Computed values

When Pt(001) on Sr-ended SrZrO3(101) (orthorhombic perovskite structure) is calculated with r²SCAN+rVV10 (remark: this method failed a lab check: a work of adhesion's change between two substrates), the ideal work of separation is 1.54 J/m2, the adhesion energy Wad (capped at twice the metal's surface energy) is 1.54 J/m2 and the Young's contact angle is 113 degrees. We ran r²SCAN+rVV10 on a Hf (0001) (P6_3/mmc)/BaZnO2 (0001) (P3_121) junction (remark: this method failed a lab check: work of separation) and found that its ideal work of separation is 3.28 J/m2. We ran r²SCAN+rVV10 on Pt(111) on TiO2-ended SrTiO3(001) (cubic perovskite structure) (remark: this method failed a lab check: a work of adhesion's change between two substrates) and found that its ideal work of separation is 1.27 J/m2, its adhesion energy Wad (capped at twice the metal's surface energy) is 1.27 J/m2 and its Young's contact angle is 113 degrees. When a Hf3Ge2 (100) (P4/mbm)/Ta (100) (Im-3m) junction is calculated with r²SCAN+rVV10, the ideal work of separation is 4.26 J/m2, the shortest nearest-neighbor distance across the interface is 2.59 Å and the contact potential difference Φ(Hf3Ge2) − Φ(Ta) is -0.48 eV. We ran r²SCAN+rVV10 on R-3 CaPtF6(01-12) on C2/m As2Te3(001) and found that its ideal work of separation is 0.19 J/m2, its shortest nearest-neighbor distance across the interface is 2.71 Å and its interfacial dipole is 0.51 eV. When a Ca (100) (Fm-3m)/MgRh2O4 (100) (Fd-3m) junction is calculated with r²SCAN+rVV10 (remark: this method failed a lab check: work of separation), the ideal work of separation is 6.10 J/m2. When Zn (0001)/Ta-terminated aluminium diboride-structured TaB2 (0001) is calculated with r²SCAN+rVV10, the ideal work of separation is 3.41 J/m2, the adhesion energy Wad (capped at twice the metal's surface energy) is 1.15 J/m2, the Young's contact angle is 0 degrees and the interfacial spacing d is 2.04 Å. We ran r²SCAN+rVV10 on a Mo5Si3 (101) (I4/mcm)/Cu3Sn (100) (Pmmn) junction and found that its ideal work of separation is 3.03 J/m2, its shortest nearest-neighbor distance across the interface is 2.42 Å and its contact potential difference Φ(Mo5Si3) − Φ(Cu3Sn) is -0.18 eV.